Simulation summary

DFT-HSE06 predicts that V(Ir)^× in Ni3IrZr2Si4 (P-4m2, No. 115) (40-atom cell, chemical potentials of the pure elements) (remark: doubtful: it includes the strain energy of another functional's geometry) has a defect formation energy of 2.51 eV. DFT-HSE06 gives Ga(Ge) in ordered Mg2IrGe0.5Si0.5 (P-6m2, No. 187) (1 in every 4 substituted) a substitution energy of 0.23 eV. DFT-r2SCAN gives V(Pt)^× (4-fold site) in Pt3RhCa2Si4 (P-4m2, No. 115) (supercell of 40 atoms) an average nearest-neighbor outward relaxation at the defect site of -0.117 Å and a maximum atomic displacement in the host lattice of 0.145 Å. DFT-HSE06 gives a (100) film of Cs3Rb2I5 (about 8 Å thick ({211} on the underlying cubic axes), with Na for the outermost Cs) a conduction band minimum below the vacuum level of 1.82 eV. MS-PBEl gives the (11-20) face of NiMg2Si (P63/mmc, No. 194) (10.2 Å thick) (remark: doubtful: it includes the strain energy of another functional's geometry) a surface formation energy of 1.08 J/m². optPBE-vdW predicts that In(Sb)^× (next to 4 In) in Ga3In3As2Sb4 (Cm, No. 8) (36-atom cell, chemical potentials of the pure elements) (remark: doubtful: it includes the strain energy of another functional's geometry) has a defect formation energy of 1.10 eV. DFT-HSE06 gives a neutral C vacancy (site 1 of 5) in Ti3VWC5 (R3m) (40-atom cell, from the pure elements) (remark: doubtful: it includes the strain energy of another functional's geometry) a defect formation energy of -0.09 eV. PET-MAD-S 1.6 (machine-learned potential) gives the (110) face of PdMoTi2 (Fm-3m, No. 225) (6.6 Å thick) a surface formation energy of 2.57 J/m².